First-principles data

Crystal & Case & Theory & Remark & Theoretical HOMO–LUMO gap of the thin slab after the step (including surface states, any gaseous product removed) [eV] & Highest occupied energy level of the slab relative to vacuum after the reaction step and removal of any gaseous product [eV] & E$_{LUMO}$ of the reacted slab (E$_{vac}$ = 0, any gas product removed) [eV] \\
\hline
a-SiO$_2$ with 4.1 Si-CH$_3$ groups/nm² & etch step (*O)3Si(CH3) + H2O(g) → (*O)3Si(OH) + CH4(g) (H2O replacing CH3), at the Si that starts bonded to O at 1.62, O at 1.64, O at 1.67 and C at 1.85 Å, whose 1.85 Å bond breaks, 1.45 nm² cell & HSE06-D3(BJ)//r²SCAN+rVV10 & may include the release of crowding strain; one patch of a glass that a learned potential made; one site of one small amorphous model & 6.92 & -7.92 & -1.00 \\